Calculated properties

With DFT (LDA), we obtain for the (010) monoclinic ordered PbS0.5Se0.5 surface (#12) (8.4 Å film) a surface energy of 0.45 J m-2.

With MACE-MPA-0 (machine-learned potential), we obtain for Sn2GeCSi4O16 (C2) a heat of formation of -2.17 eV per atom.

Calculations on the (11-20) surface of Ga5P3As2 (R3m) (7.9 Å film) with DFT (LDA) (remark: doubtful: it includes the strain energy of another functional's geometry) yield a surface energy of 0.87 J m-2.

Calculations on rhombohedral Lu2InSbO6 (#146) with DFT-PBE yield a cell volume per atom of 14.3 Å³ per atom.